At the optB88-vdW//rev-vdW-DF2 level, CpH adsorbed on Ru/Si-terminated CsCl-type RuSi(110) (remark: the same calculation in rev-vdW-DF2 missed its lab check) shows a ΔE_ads (negative for stable adsorption) of -1.28 eV and a formation energy referenced to gas-phase CH4 and H2 of 4.70 eV. According to rev-vdW-DF2//r²SCAN+rVV10, CH2 on Si0.5Ge0.5(100)-(2×1):H, one H on every dimer atom (associative (non-dissociative) adsorption at 0.82 nm⁻²) (remark: not checked against measurements; one random arrangement of the alloy; at best metastable, as a reacted form is lower in r2SCAN+rVV10; a bond of the surface opens) has a binding energy to the surface (negative if bound) of -3.93 eV. According to optB88-vdW//rev-vdW-DF2, Ru(0001) with adsorbed RuOF2 (remark: the same calculation in rev-vdW-DF2 missed its lab check; some starts fell apart, so it may be short-lived) has a ΔE_ads (negative for stable adsorption) of -4.20 eV and a formation energy w.r.t. Ru(s) + HF(g) + H2O(g) + H2(g) of -0.05 eV. According to RPBE-D3//r²SCAN+rVV10, Zr(NMe2)4 adsorbed on bare Si(100), with buckled dimers (p(2×2)) (associative (non-dissociative) adsorption at 0.85 nm⁻²) (remark: the same calculation in r2SCAN+rVV10 missed its lab check) has a binding energy to the surface (negative if bound) of -3.57 eV. At the rev-vdW-DF2 level, HCN adsorbed on Si-terminated ZrSi2(021) (axes c < a < b) (remark: this method missed its lab check) shows a ΔE_ads (negative for stable adsorption) of -1.81 eV and a formation energy (gas-phase references: CH4, NH3, H2) of 1.40 eV. According to rev-vdW-DF2//r²SCAN+rVV10, ZrCl4 on clean MgO(100) (associative (non-dissociative) adsorption at 0.71 nm⁻²) (remark: not checked against measurements; a bond of the surface opens) has a binding energy to the surface (negative if bound) of -2.01 eV. According to rev-vdW-DF2//r²SCAN+rVV10, GaEt3 adsorbed on amorphous HfO2 with 6.7 OH per nm² (associative (non-dissociative) adsorption at 0.84 nm⁻²) (remark: not checked against measurements; one small patch, and a learned potential made the glass) has a binding energy to the surface (negative if bound) of -1.12 eV. At the rev-vdW-DF2 level, COS(ads) on bare cubic-phase TaN(100), distorted (associative (non-dissociative) adsorption at 0.65 nm⁻²) (remark: the same calculation in r2SCAN+rVV10 missed its lab check; the thin slab distorts; the surface is metastable, as it has a lower form; a bond of the surface opens) shows a binding energy to the surface (negative if bound) of -2.32 eV. According to r²SCAN+rVV10, NH on the (0001) face of low-quartz SiO2 bearing 9.7 geminal silanol groups per nm² (associative (non-dissociative) adsorption at 0.70 nm⁻²) (remark: this method missed its lab check; at best metastable, as a reacted form is lower in r2SCAN+rVV10) has a binding energy to the surface (negative if bound) of -0.35 eV. According to optB88-vdW//rev-vdW-DF2, Al(iPr-amd)(C2H5)2 adsorbed on Al-terminated θ-CuAl2(001) (iPr-amd: N,N'-diisopropylacetamidinate) (remark: the same calculation in rev-vdW-DF2 missed its lab check) has a ΔE_ads (negative for stable adsorption) of -1.19 eV and a formation energy w.r.t. Al(s) + CH4(g) + NH3(g) + H2(g) of 6.67 eV. At the RPA@PBEsol//r²SCAN+rVV10 level, H2O on a-Si3N4 with 4.3 F and 4.3 NH per nm² (associative (non-dissociative) adsorption at 0.86 nm⁻²) (remark: not checked against measurements; one small patch, and a learned potential made the glass; the surface is metastable, as it has a lower form; at best metastable, as a reacted form is lower in r2SCAN+rVV10) shows a binding energy to the surface (negative if bound) of -0.47 eV. According to r²SCAN+rVV10, AlMe2Cl adsorbed on fluorinated wurtzite ZnO(10-10), with 11.9 F per nm² (associative (non-dissociative) adsorption at 0.75 nm⁻²) (remark: not checked against measurements; counts from the monomer, though the vapour can be largely dimers; the surface is metastable, as it has a lower form; at best metastable, as a reacted form is lower in r2SCAN+rVV10; a bond of the surface opens) has a binding energy to the surface (negative if bound) of -2.05 eV.